Simulation summary

| Compound | Space group | Case | Method | Result |
|---|---|---|---|---|
| MgPt12Ga3 intermetallic | P4/mmm | neutral antisite Pt on the Ga sublattice (site 2 of 2), cell size N_atoms = 32 | WC | DOS near EF (about ±0.4 eV) 0.775 states/eV per atom |
| Mo10CuRhAl4 intermetallic | I-42m | - | optPBE-vdW | DOS near EF (about ±0.4 eV) 0.632 states/eV per atom |
| TaNb2WS2O6 | Cm | - | optB88-vdW | DOS near EF (about ±0.4 eV) 0.364 states/eV per atom |
| MgY8S4 | I4/m | - | DFT-PBEsol | DOS near EF (about ±0.4 eV) 0.763 states/eV per atom; Hill shear modulus 34.03 GPa; Young's modulus (Voigt–Reuss–Hill average) 86.18 GPa; single-crystal elastic constant C11 96.98 GPa; single-crystal elastic constant C12 42.49 GPa; single-crystal elastic constant C13 38.97 GPa |